Ba3Si6O12N2 (space group P-3), (11-21) surface
functional: r2SCAN meta-GGA
surface energy: 0.98 J/m2

CaSc7V7O28(SO4) (space group Fmm2), (210) surface
functional: r2SCAN meta-GGA
surface energy: 0.78 J/m2

orthorhombic Ni-Cu-Bi compound NiCuBi₆(021) (space group Pmn2₁), spin-unpolarized
functional: r2SCAN meta-GGA
surface energy: 0.22 J/m2

tetragonal magnesium palladium telluride (MgPd₅Te) (space group P4/mmm), (112) face
functional: GGA-PBEsol
surface energy: 1.25 J/m2

monoclinic magnesium hafnium zirconium nitride (MgHfZr₄N₆) (space group C2/m), (101) face
functional: r2SCAN meta-GGA
surface energy: 1.56 J/m2

Ta3IrAl2 (space group P6/mmm), (22-41) surface
functional: r2SCAN meta-GGA
surface energy: 2.55 J/m2

tetragonal SrLaAlTiO₆(110) (space group P4mm)
functional: r2SCAN meta-GGA
remark: may be polar
surface energy: 4.08 J/m2

orthorhombic niobium molybdenum nitride (NbMoN₃) (space group Cmcm), (041) face
functional: GGA-PBEsol
remark: perhaps lowered by a distortion
surface energy: 1.24 J/m2